| Formula | System | Theory | Remark | ε(0/-1) − E_VBM, Si [eV] |
|---|---|---|---|---|
| interstitial H near the SiO2/Si(110) interface | interface 2, 0.0 Å deep in Si, 1 bonded O neighbours when charged +1, 1 bonded Si when charged -1 | r2SCAN | one site in one model; a metastable level in HSE06; a charge may be bound only by the small cell; the same calculation in HSE06 missed its lab check | 0.33 |